formula & symmetry & case & experiment & method & remark & result \\
\hline
trigonal ZrSi3S8 & No. 164 & - & - & r²SCAN+D3(BJ) & - & conduction-band effective mass 0.37 m0 \\
trigonal Mn6CN2 (11-20) & No. 162 & 7.1 Å film & - & HSE06 hybrid DFT & doubtful: it includes the strain energy of another functional's geometry & E_surf 1.22 J/m^2 \\
tetragonal ordered InAs0.5Sb0.5 & No. 129 & - & - & DFT (PBEsol) & - & atomic volume 25.5 Å3/atom \\
Zr3RuZn2 & P-3m1 & Ni substituting for Zn, 1 in 12 & - & PET-OMat-S (machine-learned potential) & - & substitution energy -0.21 eV \\
A15 Nb3Pt & - & substitutional nickel on the platinum site (NiPt), 25% Ni & - & r²SCAN+rVV10+SOC & doubtful: the average over energy may be far from the value at the Fermi level itself, and can even change the other way & electronic density of states near the Fermi level (within about 0.4 eV) 1.012 states/eV per atom \\
YAP (YAlO3) & - & substitutional germanium on the aluminum site (GeAl), 1 in 8 & - & DFT (PBEsol) & - & calculated widest gap in the density of states around EF 3.630 eV; calculated energy gap between occupied and unoccupied states 0.248 eV \\
AgCo2NiF8 & - & (010) film, about 10 Å thick (on the ordered crystal's own axes), with Br for the outermost F & - & r2SCAN meta-GGA & - & electronic density of states near the Fermi level (within about 0.2 eV) 0.333 states/eV per atom; spin polarization near EF -72.85 %; largest local magnetic moment (spin contribution) 2.913 Bohr magnetons \\
cubic RhZnSb (110) & No. 216 & 17.1 Å film & - & MVS & - & work function Φ 4.66 eV \\
orthorhombic Ta2MoIr3 & No. 26 & - & - & LAK & doubtful: it includes the strain energy of another functional's geometry & enthalpy of formation -0.60 eV/atom \\
hexagonal La2O3 (10-11) & No. 164 & 5.9 Å film & La2O3 (P-3m1): electron affinity = 1.9 eV & DFT (PBEsol) & - & conduction band minimum below the vacuum level 1.16 eV \\
cubic U3As4 & No. 220 & substitutional antimony on the arsenic site (SbAs), 1 in 16 & - & DFT (PBEsol) & - & substitution energy 1.13 eV \\
orthorhombic MgPd6Zn5 & No. 65 & neutral vacant zinc site (VZn) (site 2 of 3), 36-atom cell & - & HSE06 hybrid DFT & - & electronic density of states near the Fermi level (within about 0.4 eV) 0.188 states/eV per atom \\